First-principles data

r2SCAN+rVV10 predicts that single Mg atom on freestanding 1H-MoTe2 monolayer with one Te vacancy in the top Te layer (at the site where it settles coming from above, 62 atoms per repeat unit of the sheet) has an E_HOMO − E_vac (atom side) of -4.82 eV and a LUMO energy relative to the vacuum level on the atom's side of -3.95 eV.

r2SCAN+rVV10 gives one Ir atom on free-standing monolayer 1H-WSe2 with two neighbouring empty Se columns (where it lands, in a periodic sheet of 77 atoms) an E_HOMO − E_vac (atom side) of -5.07 eV and a LUMO energy relative to the vacuum level on the atom's side of -4.49 eV.

HSE06+rVV10 on r2SCAN+rVV10 geometries predicts that one Rh atom on a perfect, vacancy-free 1H-MoS2 ML sheet (freestanding) (adsorption site, 81-atom periodic sheet) has an E_HOMO − E_vac (atom side) of -5.72 eV and a LUMO energy relative to the vacuum level on the atom's side of -4.58 eV.

r2SCAN+rVV10 gives one Y atom on free-standing pristine monolayer 1H-MoTe2 (where it lands, in a periodic sheet of 63 atoms) an E_HOMO − E_vac (atom side) of -3.78 eV and a LUMO energy relative to the vacuum level on the atom's side of -3.55 eV.

r2SCAN+rVV10 predicts that Ta adatom on free-standing 1H-MoTe2 monolayer with a Mo monovacancy (adsorption site, 62-atom periodic sheet) has an E_HOMO − E_vac (atom side) of -4.72 eV and a LUMO energy relative to the vacuum level on the atom's side of -4.28 eV.

r2SCAN+rVV10 predicts that single Pb atom on freestanding pristine monolayer 1T-ZrS2 (adsorption site, 48-atom periodic sheet) (remark: the spin state depends on the k-mesh) has an E_HOMO − E_vac (atom side) of -4.64 eV and a LUMO energy relative to the vacuum level on the atom's side of -4.54 eV.

r2SCAN+rVV10 predicts that Rh adatom on a free-standing 1T-HfS2 monolayer with a nearest-neighbour S divacancy across the layer, one vacancy in the top and one in the bottom face (adsorption site, 46-atom periodic sheet) (remark: the spin state depends on the k-mesh) has an E_HOMO − E_vac (atom side) of -5.01 eV and a LUMO energy relative to the vacuum level on the atom's side of -4.85 eV.

HSE06+rVV10 on r2SCAN+rVV10 geometries gives one Au atom on free-standing monolayer 1H-MoS2 with two neighbouring empty S columns (where it lands, in a periodic sheet of 77 atoms) an E_HOMO − E_vac (atom side) of -5.88 eV and a LUMO energy relative to the vacuum level on the atom's side of -4.82 eV.

r2SCAN+rVV10 gives one Al atom on free-standing intact monolayer h-BN under 4% biaxial tension (adsorption site, 72-atom periodic sheet) an E_HOMO − E_vac (atom side) of -3.42 eV and a LUMO energy relative to the vacuum level on the atom's side of -2.50 eV.

r2SCAN+rVV10 gives an isolated Cd atom on suspended single-layer h-BN with a V_B defect whose 3 nearest-neighbour atoms are replaced by O (adsorption site, 71-atom periodic sheet) an E_HOMO − E_vac (atom side) of -5.39 eV and a LUMO energy relative to the vacuum level on the atom's side of -1.07 eV.

HSE06+rVV10 on r2SCAN+rVV10 geometries predicts that Re single atom + V_Se(top) in free-standing 1T-PtSe2 monolayer (at the site where it settles coming from above, 47 atoms per repeat unit of the sheet) has an E_HOMO − E_vac (atom side) of -5.97 eV and a LUMO energy relative to the vacuum level on the atom's side of -4.06 eV.

HSE06+rVV10 on r2SCAN+rVV10 geometries gives single Sb atom on free-standing monolayer 1H-MoS2 with one S of the top layer substituted by O (at the site where it settles coming from above, 81 atoms per repeat unit of the sheet) an E_HOMO − E_vac (atom side) of -5.66 eV and a LUMO energy relative to the vacuum level on the atom's side of -4.32 eV.

HSE06+rVV10 on r2SCAN+rVV10 geometries predicts that one Co atom on free-standing intact monolayer h-BN under 6% biaxial tension (adsorption site, 72-atom periodic sheet) has an E_HOMO − E_vac (atom side) of -3.92 eV and a LUMO energy relative to the vacuum level on the atom's side of -2.02 eV.

r2SCAN+rVV10 gives lone iridium adatom on suspended monolayer 1H-MoS2 with one Mo and three of its coordinating S atoms missing, cut from the upper surface (at the site where it settles coming from above, 77 atoms per repeat unit of the sheet) an E_HOMO − E_vac (atom side) of -5.70 eV and a LUMO energy relative to the vacuum level on the atom's side of -5.37 eV.

HSE06+rVV10 on r2SCAN+rVV10 geometries predicts that one Li atom on a perfect, vacancy-free 1H-WS2 ML sheet (freestanding) (adsorption site, 81-atom periodic sheet) (remark: the spin state depends on the k-mesh) has an E_HOMO − E_vac (atom side) of -3.62 eV and a LUMO energy relative to the vacuum level on the atom's side of -3.36 eV.

r2SCAN+rVV10 predicts that one Pd atom on free-standing monolayer 1H-MoS2 with two S vacancies, one in each face and as close as they can be, at 6% biaxial tension (where it lands, in a periodic sheet of 79 atoms) has an E_HOMO − E_vac (atom side) of -5.69 eV and a LUMO energy relative to the vacuum level on the atom's side of -5.43 eV.

r2SCAN+rVV10 predicts that single Pt atom on freestanding pristine monolayer 1T-PtSe2 (adsorption site, 48-atom periodic sheet) has an E_HOMO − E_vac (atom side) of -5.60 eV and a LUMO energy relative to the vacuum level on the atom's side of -4.65 eV.

r2SCAN+rVV10 gives single Ti atom on freestanding pristine monolayer 1T-PtS2 (adsorption site, 48-atom periodic sheet) an E_HOMO − E_vac (atom side) of -5.49 eV and a LUMO energy relative to the vacuum level on the atom's side of -4.88 eV.

r2SCAN+rVV10 gives one Cr atom on free-standing monolayer 1H-MoTe2 with two Te vacancies, one in each face and as close as they can be (where it lands, in a periodic sheet of 61 atoms) an E_HOMO − E_vac (atom side) of -4.60 eV and a LUMO energy relative to the vacuum level on the atom's side of -3.92 eV.

HSE06+rVV10 on r2SCAN+rVV10 geometries gives single Pt atom on free-standing ML 1H-WSe2 with one empty Se column (adsorption site, 79-atom periodic sheet) an E_HOMO − E_vac (atom side) of -5.49 eV and a LUMO energy relative to the vacuum level on the atom's side of -3.76 eV.

HSE06+rVV10 on r2SCAN+rVV10 geometries predicts that one Fe atom on a free-standing 1H-WS2 sheet missing one complete WS_6 trigonal prism (adsorption site, 74-atom periodic sheet) has an E_HOMO − E_vac (atom side) of -6.01 eV and a LUMO energy relative to the vacuum level on the atom's side of -5.49 eV.

r2SCAN+rVV10 gives single W atom on free-standing pristine h-BN monolayer (adsorption site, 72-atom periodic sheet) an E_HOMO − E_vac (atom side) of -3.88 eV and a LUMO energy relative to the vacuum level on the atom's side of -1.95 eV.

HSE06+rVV10 on r2SCAN+rVV10 geometries gives single Li atom on free-standing ML 1H-MoS2 with one empty S column (adsorption site, 79-atom periodic sheet) an E_HOMO − E_vac (atom side) of -5.39 eV and a LUMO energy relative to the vacuum level on the atom's side of -4.17 eV.

HSE06+rVV10 on r2SCAN+rVV10 geometries gives Ag single atom + V_S(top) in free-standing 1T-SnS2 monolayer (at the site where it settles coming from above, 47 atoms per repeat unit of the sheet) an E_HOMO − E_vac (atom side) of -5.43 eV and a LUMO energy relative to the vacuum level on the atom's side of -4.92 eV.